DFT results

According to HSE06, v_Sc in ScInO₃ (scandium indium oxide) (space group R3̄, #148) has a triple donor level (3+/2+) above Ev of 0.99 eV, a triple donor level (3+/2+) below Ec of 3.88 eV, a double donor level (2+/+) above Ev of 1.06 eV, a double donor level (2+/+) below Ec of 3.82 eV, a transition level (+/−) above Ev of 1.67 eV and a transition level (+/−) below Ec of 3.21 eV.
According to r2SCAN with HSE06 band edges, N_O in BaMgO₂ (barium magnesium oxide) (space group Cmcm, #63) (site 4c at 0 0.69 0.25) has a donor level (+/0) above Ev of 1.30 eV, a donor level (+/0) below Ec of 3.38 eV, an acceptor level (0/−) above Ev of 2.59 eV and an acceptor level (0/−) below Ec of 2.09 eV.
According to r2SCAN with HSE06 band edges, interstitial Ta in Sr2TaN3 (space group C2/c) has a transition level (5+/3+) above Ev of 1.20 eV, a transition level (5+/3+) below Ec of 2.31 eV, a triple donor level (3+/2+) above Ev of 1.91 eV, a triple donor level (3+/2+) below Ec of 1.60 eV, a double donor level (2+/+) above Ev of 1.95 eV and a double donor level (2+/+) below Ec of 1.56 eV.
At the PBE0 level, the (v_O–v_O) defect complex in alpha-Al₂O₃ (space group R3̄c, #167) shows a transition level (4+/2+) above Ev of 3.35 eV, a double donor level (2+/+) above Ev of 4.13 eV, a donor level (+/0) above Ev of 4.69 eV, an acceptor level (0/−) above Ev of 7.49 eV and a double acceptor level (−/2−) above Ev of 7.89 eV.
At the HSE06 level, v_Nb in Rb₂AgNbS₄ (rubidium silver niobium sulfide) (space group Fddd, #70) (remark: further charges may be stable) shows a transition level (+/−) above Ev of 1.88 eV and a transition level (+/−) below Ec of 1.25 eV.
According to DD-RSH-CAM, v_Cl in AgAuCl₄ (silver gold chloride) (space group C2/c, #15) (site 8f at 0.14 0.32 0.65) (remark: further charges may be stable) has a donor level (+/0) above Ev of 0.39 eV, a donor level (+/0) below Ec of 2.50 eV, an acceptor level (0/−) above Ev of 2.50 eV and an acceptor level (0/−) below Ec of 0.39 eV.
According to DD-RSH-CAM, Al_B in hexagonal BN (remark: further charges may be stable) has a donor level (+/0) above Ev of 0.65 eV, a donor level (+/0) below Ec of 6.09 eV, a transition level (0/2−) above Ev of 5.80 eV and a transition level (0/2−) below Ec of 0.93 eV.
According to r²SCAN, the (v_Ga–Hf_In) defect complex in InGaZnO₄ (indium gallium zinc oxide) (space group P2/m, #10) (an ordered alloy) (remark: Hf_In–v_Ga(+3) can rearrange into a lower defect; the host may rearrange around Hf_In–v_Ga(+3); Hf_In–v_Ga(+2) can rearrange into a lower defect; the host may rearrange around Hf_In–v_Ga(+2); Hf_In–v_Ga can rearrange into a lower defect) has a triple donor level (3+/2+) above Ev of -0.30 eV.